Q: What does RPBE//rev-vdW-DF2 give for the reaction Ir(CH2CHCH2)3* → Ir(CH2CHCH2)2* + CH2CHCH2* on Ir(100) (remark: this method puts whole depositions too far uphill)?
A: The reaction energy E_rxn, non-interacting separate adsorbates is -3.19 eV.

Task: estimate the r2SCAN+rVV10//rev-vdW-DF2 result for the reaction CH* + O* → OH* + C* on Rh(100) (remark: not checked against measurements).
Answer: reaction energy E_rxn, non-interacting separate adsorbates -0.28 eV

Task: estimate the r2SCAN+rVV10 result for the etch step *RuO3 + *F → RuO3F(g) (the Ru is an adatom, and takes F from the terrace) on Ru(10-10) whose terrace holds 4.4 F atoms per nm² (lateral cell area of 0.92 nm²) (remark: not checked against measurements; r2SCAN+rVV10's magnetism here may be an artefact; the open-shell product is less sure).
Answer: ΔE to the separated products 6.82 eV

Q: What does RPBE//rev-vdW-DF2 give for the reaction CH2C(C)C(C)CH2* → CH2C(C)CC* + CH2* on Al/Ru-terminated RuAl(110) (remark: not checked against measurements)?
A: The reaction energy E_rxn, non-interacting separate adsorbates is 0.51 eV.

Q: What does RPBE//rev-vdW-DF2 give for the reaction CH2C(C)CH2* → CH2C(C)CH* + H* on Al-terminated D023-ZrAl3(110) (remark: not checked against measurements)?
A: The reaction energy E_rxn, non-interacting separate adsorbates is 0.15 eV.